Simulation summary

[r²SCAN] Ce₂MgNi₂ in P4/mbm, No. 127: bulk modulus = 68 GPa
[r2SCAN+rVV10] KPbBiSe₃ in P2₁/m, No. 11: mean Bader charge (K) = 0.79 e, mean Bader charge (Pb) = 0.93 e, mean Bader charge (Bi) = 1.18 e, mean Bader charge (Se) = -0.97 e
[r²SCAN] PdAs4 in P21/c: interband ε2 (0.5 eV) = 32, interband ε2 (0.75 eV) = 20, interband ε2 (1 eV) = 19, interband ε2 (1.25 eV) = 16, interband ε2 (1.5 eV) = 16, interband ε2 (2 eV) = 13
[r2SCAN+rVV10] Na₄MgBr₆ in Cc, No. 9: electrons per atom (filled shells, Br 4p) = 5.7, band centre from the valence band top (filled shells, Br 4p) = -0.87 eV
[r2SCAN+rVV10] Na₃UGe₂Te₆ in C2/m, No. 12: magnetic moment = 0.0 μB per atom
[r2SCAN+rVV10] C₁₀H₂₀O₇ in P1̄, No. 2: calculated least direct gap = 5.66 eV
[r2SCAN + spin-orbit coupling] Sr₃C₃Te in P6̄m2, No. 187: valence spin splitting = 0.00 meV, conduction spin splitting = 0.00 meV, conduction spin splitting coefficient α = 0.05 eV Å
[HSE06] Sr₂GaIrO₆ in C2/m, No. 12: sizes of the largest moments within atomic spheres (Ir) = 0.89 μB, sizes of the largest moments within atomic spheres (O) = 0.11 μB
[HSE06] K6AuBr5 in C2/m: calculated band gap = 4.6 eV
[r²SCAN] SrRhAgP in P4/nmm, No. 129: states at the Fermi level per eV per atom of its element (Sr 4d) = 0.33, states at the Fermi level per eV per atom of its element (Rh 4d) = 0.47, states at the Fermi level per eV per atom of its element (Ag 4d) = 0.024, states at the Fermi level per eV per atom of its element (P 3p) = 0.27
[HSE06] Fr₂CaCl₄ in I4/mmm, No. 139: calculated band gap = 6.2 eV
[r²SCAN] NiRhIr2 in Pmm2: electrons per atom (filled shells, Ni 3d) = 8.8, band centre from the Fermi level (filled shells, Ni 3d) = -1.95 eV, electrons per atom (filled shells, Rh 4d) = 8.2, band centre from the Fermi level (filled shells, Rh 4d) = -3.19 eV, electrons per atom (filled shells, Ir 5d) = 7.8, band centre from the Fermi level (filled shells, Ir 5d) = -3.95 eV
[r²SCAN] ZrTi3C2Sb2 in P3m1: interband ε2 (3 eV) = 13, interband ε2 (5 eV) = 12
[r²SCAN] MgRh₇ in Fm3̄m, No. 225: absorption of a small sphere in water (400 to 700 nm) = 9.0 μm²/μm³, absorption of a small sphere in water (700 to 1350 nm) = 1.5 μm²/μm³
[r²SCAN] LaMg₂AgAu₄ in R3̄m, No. 166: states at the Fermi level = 0.41 per eV per atom
[r²SCAN] LaNi₂SnAs in P4/nmm, No. 129: permittivity at 633 nm (ε1) = -1.0, permittivity at 633 nm (ε2) = 16
[r2SCAN+rVV10 shifted to the HSE06 gap] Ba₂Ag₂TeSe₂ in C2/m, No. 12: calculated onset above band gap = 0.10 eV, onset of direct absorption at 10 per μm = 2.59 eV, direct absorption at 589 nm = 2.8 per μm, efficiency of an ideal solar cell 0.5 μm thick by direct absorption = 25.1 %
[HSE06] K₂Cd₃SnP₄ in Cm, No. 8: calculated band gap = 0.1 eV
[r2SCAN+U] Li₂V₃O₆ in P1, No. 1: electron effective mass = 35.00 electron masses
[r²SCAN] YPdB₄ in I4/mmm, No. 139: interband ε2 (0.5 eV) = 57, interband ε2 (0.75 eV) = 40, interband ε2 (1 eV) = 26, interband ε2 (1.25 eV) = 21, interband ε2 (1.5 eV) = 24, interband ε2 (2 eV) = 16
[r²SCAN] CrPd₃ in I4/mmm, No. 139: resistivity times mean free path along worst axis = 12.1 ×10⁻¹⁶ Ω m²
[r²SCAN] Fe14ZnGe in Cmmm: quadrupole coupling size (Ge) = 8.59 MHz, highest NQR line (Ge) = 1.38 MHz
[r²SCAN] YCu₃Zn in I4mm, No. 107: mean Bader charge (Y) = 1.74 e, mean Bader charge (Cu) = -0.44 e, mean Bader charge (Zn) = -0.41 e
[GW (G₀W₀@r2SCAN)] tetradymite-type Bi₂Te₂Se: calculated least direct gap = 0.76 eV, quasiparticle weight at valence top = 0.76, quasiparticle weight at conduction bottom = 0.78; vs measured: band gap 0.3 eV (n-type)